Computed values

HSE06 on r2SCAN geometries predicts that a metal with a share of the trapped electrons at interstitial H (charge -1; with two electrons trapped on metals) in underdense amorphous InGaZnO4 of density 5.53 g/cm³ (remark: such values missed their lab check, which had only other elements; a learned potential made the glass; some sites may ionize in a larger cell; some sites aren't minima in HSE06; most sites include a lasting rearrangement of the glass; most sites are probably less stable than at charge +1) has a 38-site mean of the magnitude of C_Q = eQV_zz/h for In-115 where the atom in question is In of 284 MHz, a smallest absolute ¹¹⁵In quadrupole coupling constant C_Q among 38 sites where the atom is In of 117 MHz, a max. absolute ¹¹⁵In QCC (C_Q, 38 In sites) of 598 MHz, a variability (1 SD) in the magnitude of the ¹¹⁵In QCC (C_Q) across 38 In-occupied sites of 103 MHz, a mean abs(C_Q) of ¹¹⁵In bonded to 3 O (10 sites) of 326 MHz and a mean abs(C_Q) of ¹¹⁵In bonded to 4 O (22 sites) of 266 MHz.
LAK on r2SCAN geometries predicts that the nearest metal to an H on metal at an O vacancy holding one H (charge +1) in a-InGaZnO (In:Ga:Zn = 4:1:1) (remark: such values missed their lab check, which had only other elements; a learned potential made the glass; some sites include a lasting rearrangement of the glass) has a 8-site mean of the magnitude of C_Q = eQV_zz/h for In-115 where the atom in question is In of 236 MHz, a smallest absolute ¹¹⁵In quadrupole coupling constant C_Q among 8 sites where the atom is In of 66 MHz, a max. absolute ¹¹⁵In QCC (C_Q, 8 In sites) of 385 MHz, a variability (1 SD) in the magnitude of the ¹¹⁵In QCC (C_Q) across 8 In-occupied sites of 108 MHz, a size of the quadrupole coupling C_Q of ¹¹⁵In (mean over the 5 sites where it's bonded to 4 O and 1 H) of 286 MHz and a size of the quadrupole coupling C_Q of ¹¹⁵In (mean over the 3 sites where it's bonded to 5 O and 1 H) of 155 MHz.